DFT results

[MACE-MPA-0 (machine-learned potential)] SnB₂TiO₆ [R3̄], under biaxial strain of +0.8% in the (112̄0) plane: volume = 12 Å³ per atom
[MACE-MPA-0 (machine-learned potential)] InYSc₆O₁₂ [R3̄]: volume = 13 Å³ per atom